Sc2PtZn, (110)-oriented film, ≈9 Å thick, Sc → Ta substitution at the outermost Sc sites
functional: PBE
electron work function: 4.0 eV